Computed values

Q: What does HSE06 give for NbTi2Te6 (No. 12)?
A: The sizes of the largest moments within atomic spheres (Nb) is 0.51 μB and the sizes of the largest moments within atomic spheres (Ti) is 0.14 μB.